In6N2P3As (Cm), Sb substituting for As, 1 in 4; HSE06 (remark: doubtful: it includes the strain energy of another functional's geometry); substitution energy: 0.54 eV
SrCa$_2$As$_2$ (strontium calcium arsenide) (#164), Lu atom occupying a Ca lattice site, substitution level 1/12; PBEsol; substitution energy: 0.66 eV
Nb-Ir compound NbIr$_7$ (#225), Ni atom occupying an Ir lattice site (next to 12 Ir), substitution level 1/28; r²SCAN; substitution energy: 0.21 eV
Y-Co-Sn compound Y$_6$CoSn$_2$ (#157), Al atom occupying a Sn lattice site, substitution level 1/6; PBEsol; substitution energy: 1.12 eV
CdZn4O5 (I-4m2), Cu substituting for Zn (site 1 of 2), 1 in 20; SevenNet-0+D3(BJ) (machine-learned potential); substitution energy: 2.47 eV
damiaoite (PtIn$_2$), Al atom occupying a Pt lattice site, substitution level 1/8; r²SCAN (remark: doubtful); substitution energy: 1.98 eV
orthorhombic LaGaO$_3$ (#62), Co atom occupying a Ga lattice site, substitution level 1/8; PBEsol (remark: doubtful: two programs disagree under PBEsol); substitution energy: 3.19 eV
Pt$_5$S$_4$Se$_5$Te (#156), Al atom occupying a Pt lattice site (site 3 of 5), substitution level 1/15; rVV10; substitution energy: -1.13 eV
Ni4Ag3In3 (P-3m1), Ga substituting for In (11-fold site), 1 in 9; r2SCAN+SOC; substitution energy: 0.05 eV
NaScPb2O6 (R3), Bi substituting for Pb (site 1 of 2), 1 in 6; PBEsol; substitution energy: -0.30 eV
chalcopyrite CuAlSe$_2$ (#122), Sn atom occupying a Cu lattice site, substitution level 1/10; SCAN+rVV10 (remark: doubtful: it includes the strain energy of another functional's geometry); substitution energy: 2.88 eV
Fr$_2$ThAt$_6$ (#225), I atom occupying an At lattice site, substitution level 1/24; HSE06; substitution energy: 0.12 eV
Fe2Co (I4/mmm), Ni substituting for Co, 1 in 9; r2SCAN+rVV10 (remark: doubtful: it includes the strain energy of another functional's geometry); substitution energy: 0.47 eV
Sc-Hf-Rh-Zn compound ScHfRhZn (#216), Fe atom occupying a Rh lattice site, substitution level 1/8; PBEsol; substitution energy: 1.26 eV
CaF2-type PtAl$_2$, Pd atom occupying an Al lattice site, substitution level 1/16; optPBE-vdW (remark: doubtful: it includes the strain energy of another functional's geometry); substitution energy: 1.04 eV
Cu-Al compound Cu$_2$Al$_3$ (#164), Sc atom occupying a Cu lattice site, substitution level 1/18; vdW-DF2 (remark: doubtful: it includes the strain energy of another functional's geometry); substitution energy: 0.78 eV
TaAlB (C2/c), Cl substituting for B, 1 in 10; HSE06 (remark: doubtful: it includes the strain energy of another functional's geometry); substitution energy: 6.47 eV
Ta-Mo compound Ta$_7$Mo (#47), Nb atom occupying a Ta lattice site (site 4 of 5), substitution level 1/28; HSE06; substitution energy: 0.03 eV
Pt$_5$Se$_6$Te$_4$ (#164), Ga atom occupying a Pt lattice site (next to 3 Se and 3 Te), substitution level 1/20; LDA (remark: doubtful: it includes the strain energy of another functional's geometry); substitution energy: 0.07 eV
MgO2 (Pa-3), Te substituting for Mg, 1 in 16; HSE06; substitution energy: 10.09 eV
Al$_6$C$_3$N$_2$ (#166), Br atom occupying a C lattice site (4-fold site), substitution level 1/9; PBEsol; substitution energy: 2.38 eV
K$_2$CuVS$_4$ (potassium copper vanadium sulfide) (#70), P atom occupying a S lattice site, substitution level 1/16; LDA (remark: doubtful: it includes the strain energy of another functional's geometry); substitution energy: 2.52 eV
Ca-Zn-In compound CaZnIn$_5$ (#123), Pb atom occupying an In lattice site (12-fold site), substitution level 1/20; HSE06; substitution energy: 0.00 eV
BaCuAs (barium copper arsenide) (#198), Ca atom occupying a Ba lattice site, substitution level 1/16; HSE06; substitution energy: 0.32 eV